DFT results

Crystal & Space group & System & Theory & Formation energy [eV/atom] \\
\hline
Zn₂VN₃ & Cmc2₁ & no spin & HSE06 & -0.5 \\
ZrTi3 & P63/mmc & - & r2SCAN & 0.0 \\
Mg4VO5 & R-3m & - & r2SCAN+U & -2.9 \\
orthorhombic LaScO₃ & Pnma & - & HSE06 & -3.7 \\